Calculated properties

formula & space group & functional & result \\
\hline
CuAu-I Ga$_{0.5}$Al$_{0.5}$As & - & HSE06 & calculated E$_{g}$ (direct) 1.696 eV \\
AgMgAuSn & F-43m, no. 216 & PBE & N(E) within ~0.2 eV of E$_{F}$ 0.310 states/eV per atom; Fermi-surface average of v$_{F}$ 8.817 10⁵ m/s \\